Si, point defect Mn_i, charge +1, spin 2, about C3v symmetry, nucleus: Mn with 10 Si at 2.40 to 2.78 Å, part of the defect and with the most spin by PBEsol on HSE06 geometries → site spin magnetisation (Voronoi-cell integration) 3.019 electrons